As2 N1 Ru2 Sr2 in C2/m, no. 12, P(As) center, 1 in 8 / r2SCAN+SOC / DOS within ~0.4 eV of E_F 0.472 states/eV per atom